Computed values

We ran r²SCAN on a Zn atom (bonded to 4 O; to 5 O without the defect; 2.44 Å from the defect) at an O vacancy holding two H (charge +2; as one H on metal and a hydroxyl; the missing O was bonded to 2 In and 2 Zn; nearest metals In at 2.1 Å, Zn at 2.1 Å, Zn at 2.4 Å, In at 2.8 Å and Zn at 3.0 Å) in amorphous indium-zinc oxide (1:2 In:Zn) (remark: not checked against measurements; a learned potential made the glass; without the cell's charged background, about 0.2 eV higher per unit of positive charge; with the core hole its sign may differ) and found that its initial-state chemical shift of the Zn 1s binding energy from its mean in the defect-free film is 0.08 eV and its initial-state contribution to the Zn 1s binding energy shift, referenced to the same atom with no defect present is 0.51 eV.
We ran HSE06 (relaxed in HSE06) on O interstitial in amorphous In-Ga-Zn-O (In:Ga:Zn = 1:3:6) (remark: a learned potential made the glass; not checked against measurements; it may sooner change its charge at most sites; a lower hop is often missed) and found that its standard deviation over sites of the lowest single-hop barrier (charge 0, the O-O bond passes to another pair of O) is 0.32 eV.
We ran r²SCAN+rVV10 on the reaction N2H4 → NHNH2* + H* (dissociative adsorption) on Ti(0001) clean surface (1.19 nm² cell) (remark: not checked against measurements; r2SCAN+rVV10's magnetism here may be an artefact) and found that its energy of the product relative to the separated reactants is -3.76 eV.
We ran transition-state theory with Eckart tunneling on ωB97M-V//ωB97X-D3(BJ) on the reaction Co(CH2CHCH2)(CO)3(g) + Si2Cl6(g) → Co(SiCl3)(CO)3(g) + SiCl3CH2CHCH2(g) (remark: not checked against measurements; part of the path wasn't followed, so the barrier may be higher) and found that its common logarithm of the limiting high-pressure reaction probability per collision at 100 °C is -28.5, its common logarithm of the limiting high-pressure reaction probability per collision at 200 °C is -23.9, its common logarithm of the limiting high-pressure reaction probability per collision at 300 °C is -20.8 and its common logarithm of the limiting high-pressure reaction probability per collision at 400 °C is -18.7.
When the gas-phase dissociative ionization e⁻ + V(NtBu)Br3 → VBr3 + NtBu⁺ (rearranged) + 2 e⁻ is calculated with ωB97M-V//ωB97X-D3(BJ) (remark: not checked against measurements; the double hybrid and the other functionals disagree), the thermodynamic threshold (T = 0 K) is 9.51 eV.
When a substitutional Ge atom adjacent to a substitutional S atom in diamond cubic silicon (charge +1, spin 1/2, about C3v symmetry, nucleus: Si with 1 S at 2.34 Å and 3 Si at 2.34 to 2.37 Å, 4.19 Å from the atom with the most spin, mean of 3 alike) is calculated with DD-PBE0 on HSE06 geometries, the spin density integrated over the atom's Voronoi cell is 0.047 electrons.
When Al(Me-amd)Cl2* → Al(Me-amd)Cl* + Cl* on the Al/Ru-terminated RuAl(110) surface (Me-amd: N,N'-dimethylacetamidinate) is calculated with harmonic transition-state theory on r²SCAN+rVV10//rev-vdW-DF2 (remark: the same calculation in rev-vdW-DF2 missed its lab check on barriers; the slab's lower magnetic state isn't used), the log10 k_fwd (s⁻¹) at 200 °C is 10.5, the log10 k_fwd (s⁻¹) at 300 °C is 10.8, the log10 k_fwd (s⁻¹) at 400 °C is 11.0, the log10 of the site-normalized backward rate constant in s⁻¹ at unit coverages, 300 °C is 9.6 and the log10 of the reactive sticking probability at 300 °C is 0.0.
When H hopping between interstitial positions in molybdenum disilicide [No. 139] (at the highest saddle for diffusion in three dimensions, H next to 2 Si) is calculated with r²SCAN, the vibrational quantum of H for the lower of two modes orthogonal to the reaction coordinate (rigid host) is 71 meV and the upper local-mode energy ħω_⊥ of hydrogen transverse to the path (frozen host) is 278 meV.
When a Cl atom (in Cl2HHfO; bonded to Hf; one of 2 alike) of the adsorbed product of the step O-HfCl3* + H2O → O-HfCl2(OH)* + HCl (earlier: HfCl4 binds at O-H and loses Cl as HCl) on hydroxylated monoclinic HfO2(001), with 7.6 bridging OH per nm² (coverage 0.95 per nm²) is calculated with r²SCAN ΔSCF on r²SCAN+rVV10 geometries (remark: its lab check passed, but had no case like this; the product may have lower forms), the BE(Cl 2p3/2) relative to E_vac of the surface prior to adsorption (single-line experimental calibration) is 203.40 eV.
When Si on Ga's site with added H near the interface of Si3N4 on the polar faces of GaN (5.9 Å into the GaN from interface 1, the Ga face, (0001), of GaN against Si3N4) is calculated with HSE06 (remark: one site in one model; shallow levels aren't counted; the passivant doesn't stay bonded at the defect), the stable charge state at the VBM of GaN is 2 e and the stable charge q at the GaN conduction-band edge Fermi level position is 0.00 e.
When SiH3N(CH3)2(ads) → SiH2N(CH3)2(ads) + H(ads) on CoSi2(111) (Si termination, Co precoverage 5.4 nm⁻²) (1.12 nm² cell) is calculated with harmonic transition-state theory on optB88-vdW//rev-vdW-DF2 (remark: the same calculation in rev-vdW-DF2 missed its lab check on clean surfaces' barriers; an adsorbed state may be short-lived; it may split as it lands; no saddle was found on the path; may be too fast, as any rise to the separated fragments isn't counted), the log10 k_fwd (s⁻¹) at 200 °C is 13.0, the log10 k_fwd (s⁻¹) at 300 °C is 13.1 and the log10 k_fwd (s⁻¹) at 400 °C is 13.1.
When a C atom (bonded to H, O and 2 C) of intact adsorbed AlMe2(OiPr) on bare α-quartz SiO2(0001), closed by siloxane bridges (coverage 0.70 per nm²) is calculated with HSE06 ΔSCF on r²SCAN+rVV10 geometries (remark: not checked against measurements), the carbon 1s core-electron binding energy shift (ΔCEBE) relative to C bonded to H, O and 2 C in gaseous (CH3)2AlOCH(CH3)2 is 0.38 eV.